DFT results

Compound  Case  Functional  Remark  Result
gaseous Mg(OEt)⁻  singlet, anion of: ethoxomagnesium  ωB97X-D3(BJ)  -  Hirshfeld charge on the Mg atom -0.43 e; Hirshfeld charge on the ethoxo ligand -0.57 e
gaseous MgH(vinyl)⁻  doublet, anion of: hydrido(vinyl)magnesium  ωB97X-D3(BJ)  -  Hirshfeld charge on the Mg atom -0.14 e; Hirshfeld charge on the lone H on the central Mg -0.32 e; Hirshfeld charge on the vinyl ligand -0.54 e; Hirshfeld spin population on the Mg atom 0.85; Hirshfeld spin population on the lone H on the central Mg 0.05; Hirshfeld spin population on the vinyl ligand 0.10
gaseous MgH(NH2)⁻  doublet, anion of: amidohydridomagnesium  ωB97X-D3(BJ)  the ion is at best metastable  Hirshfeld charge on the Mg atom -0.20 e; Hirshfeld charge on the lone H on the central Mg -0.32 e; Hirshfeld charge on the amido ligand -0.48 e; Hirshfeld spin population on the Mg atom 0.88; Hirshfeld spin population on the lone H on the central Mg 0.06; Hirshfeld spin population on the amido ligand 0.06
gaseous Mg(OH)(OEt)  name: ethoxo(hydroxo)magnesium  ωB97X-D3(BJ)  -  Hirshfeld charge on the Mg atom 0.79 e; Hirshfeld charge on the hydroxo ligand -0.39 e; Hirshfeld charge on the ethoxo ligand -0.41 e
gaseous Mg(OH)(OiPr)  name: hydroxo(isopropoxo)magnesium  ωB97X-D3(BJ)  -  Hirshfeld charge on the Mg atom 0.78 e; Hirshfeld charge on the hydroxo ligand -0.39 e; Hirshfeld charge on the isopropoxo ligand -0.39 e
gaseous MgF(OH)⁺  doublet, cation of: fluoro(hydroxo)magnesium  ωB97X-D3(BJ)  -  Hirshfeld charge on the Mg atom 1.09 e; Hirshfeld charge on the F atom -0.39 e; Hirshfeld charge on the hydroxo ligand 0.30 e; Hirshfeld spin population on the Mg atom 0.03; Hirshfeld spin population on the F atom 0.00; Hirshfeld spin population on the hydroxo ligand 0.97
gaseous Mg(EtCp)2⁻  doublet, anion of: bis(ethylcyclopentadienyl)magnesium  ωB97X-D3(BJ)  the ion is at best metastable  Hirshfeld charge on the Mg atom 0.27 e; least positive Hirshfeld charge on one ethylcyclopentadienyl ligand -0.65 e; most positive Hirshfeld charge on one ethylcyclopentadienyl ligand -0.62 e; Hirshfeld spin population on the Mg atom 0.63; lowest Hirshfeld spin population on one ethylcyclopentadienyl ligand 0.17; highest Hirshfeld spin population on one ethylcyclopentadienyl ligand 0.19
gaseous Mg(NH2)(OtBu)⁺  doublet, rearranged, cation of: amido(tert-butoxo)magnesium  ωB97X-D3(BJ)  -  Hirshfeld charge on the Mg atom 0.81 e; Hirshfeld spin population on the Mg atom 0.03